Simulation summary

[r2SCAN] tetragonal ThTc2Si2 (I4/mmm), V_Tc^{×} defect, under +1.6% of biaxial strain in the (001) plane (on the ordered crystal's own axes), 25-atom cell, from the pure elements: defect formation energy = 1.8 eV